Calculated properties

strontium triarsenide (C2/m) by r2SCAN with spin–orbit coupling (remark: The undoped crystal's own electrons and holes change the coefficient by 10 μV/K or more up to 10²⁰ per cm³ at 300 K, up to 10²⁰ at 600 K and up to 10²⁰ at 900 K, and the second set's often at heavier doping and lower temperature too. Those values, of which some even have their sign reversed, hang on the overlap, and on giving electrons and holes the same relaxation time. r2SCAN can close a real gap) -> undoped conductivity over relaxation time (300 K) 18 ×10¹⁸ per Ω m s, undoped conductivity over relaxation time (600 K) 21 ×10¹⁸ per Ω m s, undoped conductivity over relaxation time (900 K) 26 ×10¹⁸ per Ω m s
titanium trisulfide (P21/m) by r2SCAN with spin–orbit coupling (remark: The undoped crystal's own electrons and holes change the coefficient by 10 μV/K or more up to 10¹⁹ per cm³ at 600 K and up to 10¹⁹ at 900 K, and the second set's often at heavier doping and lower temperature too. Those values hang on the gap, and on giving electrons and holes the same relaxation time. r2SCAN usually makes a gap too narrow. HSE06 gives these bands a gap of 1.08 eV) -> undoped conductivity over relaxation time (best conducting, 300 K) 0.00029 ×10¹⁸ per Ω m s, undoped conductivity over relaxation time (best conducting, 600 K) 0.094 ×10¹⁸ per Ω m s, undoped conductivity over relaxation time (best conducting, 900 K) 0.89 ×10¹⁸ per Ω m s, undoped conductivity over relaxation time (second, 300 K) 0.00028 ×10¹⁸ per Ω m s, undoped conductivity over relaxation time (second, 600 K) 0.077 ×10¹⁸ per Ω m s, undoped conductivity over relaxation time (second, 900 K) 0.56 ×10¹⁸ per Ω m s
Ga4GeSb2Se (I-42m) by HSE06 with spin–orbit coupling -> undoped conductivity over relaxation time (300 K) 1e-05 ×10¹⁸ per Ω m s, undoped conductivity over relaxation time (600 K) 0.011 ×10¹⁸ per Ω m s, undoped conductivity over relaxation time (900 K) 0.16 ×10¹⁸ per Ω m s
1T-zirconium disulfide by HSE06 with spin–orbit coupling -> undoped conductivity over relaxation time (900 K) 0.00066 ×10¹⁸ per Ω m s